DFT results

When AgCu intermetallic (No. 11) (-0.75% uniaxial deformation along [001]) is calculated with TM, the DOS within ~0.2 eV of E_F is 0.319 states/eV per atom.
We ran v2-sregTM on SrMgPt4Sn2 intermetallic (No. 166) and found that its DOS within ~0.2 eV of E_F is 0.353 states/eV per atom.
When MgHfNi4 intermetallic (No. 216) (-2.4% equibiaxial strain in (001)) is calculated with OFR2, the DOS within ~0.2 eV of E_F is 0.660 states/eV per atom, the strain energy per atom is 12.31 meV atom⁻¹ and the half-trace of the in-plane stress tensor (compression negative) is -6.538 GPa.
When CrFe3Te4 (chromium iron telluride) (No. 215) is calculated with v2-sregTM, the DOS within ~0.2 eV of E_F is 1.021 states/eV per atom, the DOS spin polarization near E_F is -65.89 % and the largest atomic spin magnetic moment is 2.509 μ_B.
When BaNiPb3 intermetallic (No. 107) (with the lattice vectors of BaPdPb3) is calculated with r2SCAN meta-GGA, the DOS within ~0.2 eV of E_F is 0.394 states/eV per atom, the shear modulus (VRH average) is 19.12 GPa, the Hill-averaged Young's modulus is 48.99 GPa, the elastic stiffness coefficient c11 is 62.23 GPa, the elastic stiffness coefficient c12 is 29.93 GPa and the elastic stiffness coefficient c13 is 22.28 GPa.
We ran r2SCAN+rVV10 on NbPt2Se4Te2 (Cm) (+1% uniaxial strain along [010], other dimensions held) and found that its DOS within ~0.2 eV of E_F is 0.470 states/eV per atom, its strain energy per atom is 0.866 meV atom⁻¹ and its uniaxial stress (tension positive) is 1.219 GPa.
When NbTi2SSe5 (No. 156) (+3% equibiaxial strain in (0001)) is calculated with HSE06 hybrid DFT, the DOS within ~0.2 eV of E_F is 0.306 states/eV per atom.
When A7 P is calculated with r2SCAN+rVV10, the DOS within ~0.2 eV of E_F is 0.137 states/eV per atom.
We ran HSE06 hybrid DFT on Hf4Mo (R-3m) and found that its DOS within ~0.2 eV of E_F is 0.571 states/eV per atom.
We ran rev-vdW-DF2 on GeSe (No. 216) (under an applied pressure of 2 GPa) and found that its DOS within ~0.2 eV of E_F is 0.253 states/eV per atom, its mean Fermi speed is 4.249 10⁵ m/s and its enthalpy difference with respect to the B1 phase is 409.1 meV atom⁻¹.
We ran DFT (PBEsol) on PdAu intermetallic (No. 166) (+3% equibiaxial strain in (11-20)) and found that its DOS within ~0.2 eV of E_F is 0.692 states/eV per atom, its mean Fermi speed is 4.990 10⁵ m/s, its strain energy per atom is 22.99 meV atom⁻¹ and its half-trace of the in-plane stress tensor (compression negative) is 7.660 GPa.
When Sr2Fe3O5 (Immm) (on the lattice of Sr2Cu3O5) is calculated with BEEF-vdW, the DOS within ~0.2 eV of E_F is 0.399 states/eV per atom, the DOS spin polarization near E_F is -73.58 % and the largest atomic spin magnetic moment is 3.427 μ_B.
We ran DFT (PBEsol) on Ir3Ag2Cu2 intermetallic (No. 107) and found that its DOS within ~0.2 eV of E_F is 0.717 states/eV per atom.
We ran SCAN on Bi2PS (No. 166) (remark: doubtful) and found that its DOS within ~0.2 eV of E_F is 0.452 states/eV per atom.
We ran DFT (PBEsol) on Hf3GaC (hafnium gallium carbide) (No. 221) and found that its DOS within ~0.2 eV of E_F is 0.453 states/eV per atom, its shear modulus (VRH average) is 83.24 GPa, its Hill-averaged Young's modulus is 212.9 GPa, its elastic stiffness coefficient c11 is 326.4 GPa, its elastic stiffness coefficient c12 is 77.80 GPa and its elastic stiffness coefficient c44 is 63.31 GPa.
We ran vdW-DF-C09 on NbCu2Al intermetallic (No. 225) and found that its DOS within ~0.2 eV of E_F is 0.735 states/eV per atom and its mean Fermi speed is 2.976 10⁵ m/s.
When LaRhSi2 (lanthanum rhodium silicide) (No. 63) is calculated with DFT (PBEsol), the DOS within ~0.2 eV of E_F is 0.541 states/eV per atom.
We ran BEEF-vdW on NiAgGa4 intermetallic (No. 123) (-3% strain along the [001] axis, no transverse cell relaxation) and found that its DOS within ~0.2 eV of E_F is 0.389 states/eV per atom and its uniaxial stress (tension positive) is -2.568 GPa.
When β-ZrSi (-2% uniaxial deformation along [001]) is calculated with DFT (PBEsol), the DOS within ~0.2 eV of E_F is 0.263 states/eV per atom, the mean Fermi speed is 5.054 10⁵ m/s, the strain energy per atom is 4.202 meV atom⁻¹ and the uniaxial stress (tension positive) is -4.049 GPa.
We ran r2SCAN+SOC on Al3As2Sb (No. 71) and found that its DOS within ~0.2 eV of E_F is 0.285 states/eV per atom.
We ran WC on TiTaNiAl5 intermetallic (No. 123) and found that its DOS within ~0.2 eV of E_F is 0.742 states/eV per atom, its DOS spin polarization near E_F is 24.32 % and its largest atomic spin magnetic moment is 0.370 μ_B.
We ran DFT (PBEsol) on TiTaCu5Pt intermetallic (No. 25) (-1.2% equibiaxial strain in (001)) and found that its DOS within ~0.2 eV of E_F is 0.671 states/eV per atom, its strain energy per atom is 2.989 meV atom⁻¹ and its half-trace of the in-plane stress tensor (compression negative) is -3.128 GPa.
When B19 WIr is calculated with r2SCAN meta-GGA, the DOS within ~0.2 eV of E_F is 0.594 states/eV per atom and the mean Fermi speed is 5.677 10⁵ m/s.
We ran r2SCAN meta-GGA on CrPd2Ag (P4/mmm) (at 16 GPa) and found that its DOS within ~0.2 eV of E_F is 0.592 states/eV per atom, its mean Fermi speed is 4.336 10⁵ m/s, its DOS spin polarization near E_F is 61.63 %, its largest atomic spin magnetic moment is 3.508 μ_B and its orbital moment of the most magnetic element is 0.012 μ_B.